Simulation summary

Q: What does ωB97X-D3(BJ) give for gas-phase ligand exchange between Co(TMEDA)Cl₂ and SiH₂Cl₂ to give CoH(TMEDA)Cl and SiHCl₃ (tmeda: tetramethylethylenediamine)?
A: The length of the first reactant's cobalt–chlorine bond undergoing reaction is 2.21 Å, the Mayer bond index for the Co-Cl bond that reacts in the first reactant is 0.85, the Hirshfeld charge of Co in the first reactant is 0.26 e, the d(Si–H) of the reacting bond in the second reactant is 1.47 Å, the Si-H Mayer BO (reacting bond, reactant 2) is 0.94 and the silicon partial charge in reactant 2 (Hirshfeld scheme) is 0.35 e.